First-principles data

Calculations on La6BiAsO12 (space group R-3) with r2SCAN+D3(BJ)-ATM (remark: doubtful: the cell and its end members may not have kept one structure) yield an energy of mixing ΔE_mix (reference states: La3BiO6 and La3AsO6, both in space group R-3) of -19.12 meV atom⁻¹.